Simulation summary

With r2SCAN+U, we obtain for LiCoSbO$_{4}$ [Imma] an E(lowest collinear) − E(spin spiral) of 0.0 meV per magnetic atom, a spin-spiral rotation angle per unit length of 0 ° per nm, an angular deviation δθ from collinearity for the nearest twisted spin pair in the magnetic spiral of 0.00 degrees and a share of the cost of twisting the spins removed by exchange frustration of 80 %.

With r2SCAN+U, we obtain for Mn$_{2}$GeO$_{6}$ [Cmmm] an E(lowest collinear) − E(spin spiral) of 0.2 meV per magnetic atom, a spin-spiral rotation angle per unit length of 163 ° per nm, a real-space periodicity of the spiral magnetic order of 22 Å and an angular deviation δθ from collinearity for the nearest twisted spin pair in the magnetic spiral of 47 degrees.

With r2SCAN+rVV10, we obtain for tolbachite (CuCl$_{2}$) an E(lowest collinear) − E(spin spiral) of 1.4 meV per magnetic atom, a real-space periodicity of the spiral magnetic order of 16 Å, an angular deviation δθ from collinearity for the nearest twisted spin pair in the magnetic spiral of 73 degrees and a spin-spiral rotation angle per unit length of 223 ° per nm.

With r2SCAN+U, we obtain for O3-LiCrO$_{2}$ an E(lowest collinear) − E(spin spiral) of 0.9 meV per magnetic atom, a spin-spiral rotation angle per unit length of 410 ° per nm, a real-space periodicity of the spiral magnetic order of 9 Å and an angular deviation δθ from collinearity for the nearest twisted spin pair in the magnetic spiral of 61 degrees.

Calculations on ZnFeInO$_{4}$ [R3m] with r2SCAN+U+rVV10 yield an E(lowest collinear) − E(spin spiral) of 13.7 meV per magnetic atom, a spin-spiral rotation angle per unit length of 361 ° per nm, a real-space periodicity of the spiral magnetic order of 10 Å and an angular deviation δθ from collinearity for the nearest twisted spin pair in the magnetic spiral of 60 degrees.

With r²SCAN, we obtain for α-NaMnO$_{2}$ [C2/m] an E(lowest collinear) − E(spin spiral) of 0.6 meV per magnetic atom, a spin-spiral rotation angle per unit length of 588 ° per nm, a real-space periodicity of the spiral magnetic order of 6 Å and an angular deviation δθ from collinearity for the nearest twisted spin pair in the magnetic spiral of 12 degrees.

Calculations on Zn$_{3}$MnO$_{4}$ [Pmc2$_{1}$] with r2SCAN+U+rVV10 yield an E(lowest collinear) − E(spin spiral) of 0.0 meV per magnetic atom, an angular deviation δθ from collinearity for the nearest twisted spin pair in the magnetic spiral of 0.00 degrees and a spin-spiral rotation angle per unit length of 0 ° per nm.

With r2SCAN+U, we obtain for Li2CoCrO4 [R-3m] an E(lowest collinear) − E(spin spiral) of 1.8 meV per magnetic atom, a spin-spiral rotation angle per unit length of 421 ° per nm, a real-space periodicity of the spiral magnetic order of 9 Å and an angular deviation δθ from collinearity for the nearest twisted spin pair in the magnetic spiral of 60 degrees.